First-principles data

TiNb2 (Fd-3m, No. 227) / DFT (PBEsol) (remark: doubtful) / electron-phonon mass enhancement parameter λ: 1.375 / electron MFP at 300 K: 0.946 nm
ordered Mg0.2Cd0.8S0.4Se0.6 (Imm2, No. 44) / DFT (PBEsol) / atomic volume: 26.3 A^3/atom
BaNiO3 (P63mc), -1.5% uniaxial strain along [11-20] / optB88-vdW (remark: doubtful) / strain energy: 1.533 meV atom⁻¹ / uniaxial stress σ (positive in tension): -2.450 GPa
SrPdCl6 (R-3m, No. 166) / SOGGA11-X / theoretical Eg^dir: 3.853 eV